We ran PET-OMAD-S+D3(BJ) (machine-learned potential) on rhombohedral Zn3Mg2STe4 [R3m] and found that its energy of formation is -0.5 eV per atom.

We ran r2SCAN+SOC on NbAuAg [Cmme] and found that its density of states within about 0.2 eV of the Fermi level is 0.369 states/eV per atom.

We ran HSE12s on monoclinic ZnCaP [C2/m] (+3% uniaxial strain parallel to [010]) and found that its volume is 22 Å³ per atom.

We ran PBEsol+D3 on monoclinic K4H2ClBr [P2/m] (+3% equibiaxial strain in (001)) and found that its lowest optical phonon at the zone centre (negative if imaginary) is 46.30 cm⁻¹.